amorphous-phase GeSe, reaction Ge-Se + HCl → Ge-Cl + H-Se of one molecule with one Ge-Se bond, one typical 2.43 Å bond, attacked Ge coordination: 2 Se + 1 Ge, leaving Se coordination: 2 Ge, angle at leaving Se: 104°; PBE0-D3(BJ) on r²SCAN+rVV10 geometries (remark: barely checked against measurements; a learned potential made the glass; probably about 0.2 eV too low, to judge by coupled cluster on molecules; the attacked bond doesn't fully break); transition-state energy (relative to the free gas and the empty glass) 0.91 eV; activation barrier (from the molecule's lowest state beside the bond) 0.67 eV
GaAs (gallium monoarsenide) in No. 216, ordered Sb-for-As substitution (1 per 8 As sites), neutral Ga8As7Sb supercell, space group F-43m, uniaxial tension along [111], all other stress components relaxed; r²SCAN; shortest Ga-As distance (among the unstrained crystal's neighbours, at the highest stress) 2.47 Å; longest Ga-As distance (among the unstrained crystal's neighbours, at the highest stress) 2.92 Å; shortest Ga-Sb distance (among the unstrained crystal's neighbours, at the highest stress) 2.61 Å; longest Ga-Sb distance (among the unstrained crystal's neighbours, at the highest stress) 2.85 Å
hydroxylated monoclinic HfO2(001) surface (7.6 bridging OH/nm²), Cl atom (bonded to B; accepting an H bond from O; one of 2 alike) of intact adsorbed BCl3, coverage = 0.95/nm2; r²SCAN on r²SCAN+rVV10 geometries; Bader charge of Cl (ground state) -0.71 e; Bader charge of Cl (with the core hole, counting its charge) 0.03 e; adsorbate's gain of Bader electrons with the core hole (which overstates the charge transfer) 0.16
ordered Hf0.5Zr0.5O2 in No. 7, defect pair of Y incorporated on the Zr sublattice and an O vacancy defect, 1Hf+2Zr-coordinated O site (mean 2.11 Å), net spin polarization 1 μB in the -2 charge state and 0 μB in the -3 charge state; DD-r²SCAN (remark: one charge is never the lowest (negative U); the pair isn't bound at some charges; the host also self-traps holes; such values missed their lab check); emission width at 0 K (hole capture at charge -3) 0.44 eV
Pt(111) with adsorbed CHCHCHCHCH; rev-vdW-DF2 (remark: this method missed its lab check); formation energy (against CH4(g) and H2(g)) 4.28 eV
pristine p(2×2)-reconstructed Ge(100) with buckled dimers, Hf atom (bonded to 4 N, and to 2 Ge of the surface) of intact adsorbed Hf(NMe2)4, coverage = 0.78/nm2; HSE06 ΔSCF on r²SCAN+rVV10 geometries (remark: not checked against measurements; less sure, as electrons probably drifted into a level that the hole pulls down; less sure for a transition metal in a compound); core-level Hf 4f7/2 binding-energy shift (relative to Hf bonded to 4 N in gaseous Hf(NMe2)4) 0.81 eV
O diffusion along the Σ13 symmetric tilt grain boundary of bcc W with boundary plane (510) and tilt axis [001]; r²SCAN (remark: this method missed its lab check); migration barrier of the interstitial O (along [001]) 0.86 eV; migration barrier of the interstitial O (along [1-50]) 3.50 eV
amorphous In-Ga-Zn oxide (In:Ga:Zn = 3:2:1), O atom (bonded to 3 In and 1 Zn; 2.68 Å from the defect) at an O vacancy (charge 0; the missing O was bonded to 2 In and 1 Ga; nearest metals In at 1.7 Å, In at 1.9 Å, Ga at 2.6 Å, Ga at 3.1 Å and Ga at 3.4 Å); r²SCAN (remark: not checked against measurements; a learned potential made the glass; with the core hole its sign may differ); initial-state O 1s binding-energy shift (relative to its element's mean in the defect-free film) -0.33 eV; initial-state O 1s binding-energy shift (relative to the same atom without the defect) -0.07 eV